First-principles data

r2SCAN+rVV10 predicts that a surface Si atom (bonded to F and 2 Si, and to O of the adsorbate; 1.4 Å below the adsorbate-free surface's top heavy atom) beside reacted hexafluoroacetylacetone (enol) (inserted into a surface Si-Si bond) on F-terminated Si(100)-(2×1) (one F per dimer atom) (adsorbed at a surface density of 0.85 × 10¹⁴ per cm²) (remark: other products may be lower) has a r(Si-F) of 1.60 Å, a min. Si-Si bond distance of 2.34 Å, a largest bonded Si–Si distance of 2.37 Å and a bond length between surface Si and adsorbate O of 1.64 Å.